DFT results

monoclinic BaSrSc2F10 (No. 5) / DFT-HSE06 / computed minimum direct band gap 9.021 eV
monoclinic CdBH5 (No. 15), biaxial ε∥ = -0.5%, (001) plane / DFT-r2SCAN / hole effective mass (harmonic mean over directions) 0.924 mₑ
orthorhombic KAg2PSe4 (No. 23), in the KAu2PSe4 lattice / DFT-PBEsol / hole effective mass (harmonic mean over directions) 0.349 mₑ
monoclinic Ge2H8N2 (No. 14) / r²SCAN+D3(BJ) / V/N 10.6 Å³ per atom
hexagonal Zr2RuSi3 (No. 194) / SevenNet-0 (machine-learned potential) (remark: without LO-TO splitting) / top zone-centre optical mode 315 cm^-1
tetragonal Ca4Zn2N2BiSb (No. 123) / DFT (LDA) (remark: doubtful: it includes the strain energy of another functional's geometry) / formation energy -0.85 eV per atom
trigonal Ti3Cr3CN5 (No. 156) / DFT-PBEsol / computed bandgap energy 0.00 eV
rhombohedral Rh2Pd3 (No. 166), uniaxial strain ∥ [1-100]: -0.8% / PET-OMat-S (machine-learned potential) / energy relative to the unstrained structure 0.611 meV per atom / uniaxial normal stress (compression negative) -1.668 GPa
monoclinic C16H28CuN2O2 (No. 15), biaxial ε∥ = -2.25%, (100) plane / HSE06+D3 / maximum distance from C to its first-shell neighbors 1.504 angstrom
CuAu-I ordered InGaAs2 / DFT-PBEsol / elastic modulus C44 42.67 GPa / isotropic Poisson ratio (VRH) 0.274 / Vickers hardness HV from an empirical formula 4.941 GPa / polycrystalline longitudinal sound velocity 4.384 km/s / speed of sound (shear waves, polycrystal) 2.446 km/s / Debye temperature ΘD from the average sound velocity 275.9 K
monoclinic Hf4ZrTi3O4 (No. 8) / DFT-r2SCAN / cell parameter a 10.10 angstrom / cell length b 6.256 angstrom / c lattice constant 7.375 angstrom / mass density 9.862 g/cc / mean nearest-neighbour distance 2.219 angstrom / β angle of the conventional unit cell 132.9 degrees
tetragonal BaAgPS4 (No. 82) / DFT-HSE06 / cell parameter a 7.035 angstrom / c lattice constant 8.477 angstrom / mass density 3.201 g/cc / mean nearest-neighbour distance 2.265 angstrom
hexagonal TaB2 (No. 191), in the CrB2 lattice / DFT (LDA) / density of states within about 0.2 eV of the Fermi energy 0.207 states/eV per atom / average band velocity magnitude at EF 11.90 10⁵ m/s
tetragonal VCo2Pt (No. 123) / SevenNet-0 (machine-learned potential) / V/N 12.3 Å³ per atom
Cr3Pt12Al (P4/mmm) / DFT-HSE06 (remark: doubtful: it includes the strain energy of another functional's geometry) / formation energy -0.47 eV per atom
Sc2Ta2BC2 (P1), on the lattice of Sc2Mo2BC2 / DFT-r2SCAN / density of states within about 0.4 eV of the Fermi energy 0.416 states/eV per atom